r²SCAN+rVV10 gives the band of the antisymmetric C-H stretch of CH3 bonded to N (mixed with the symmetric C-H stretch of CH3 bonded to C; antisymmetric C-H stretch of CH2 bonded to C and N; the lower in wavenumber of 2 such; one mode per cell) at the reacting site after the step (O)2Hf(NEtMe)2* + H2O → (O)2Hf(NEtMe)(OH)* + HNEtMe (earlier: Hf(NEtMe)4 binds at O-H and loses NEtMe as HNEtMe, then the grafted group loses NEtMe as HNEtMe to another O-H) on a-SiO2 with 4.1 surface OH sites per nm² (simulation cell of 1.5 nm²) (remark: not checked against measurements; one small patch, and a learned potential made the glass; the product may have lower forms) an integrated IR absorption intensity per cell, polarised along the surface normal of 0.2 km/mol.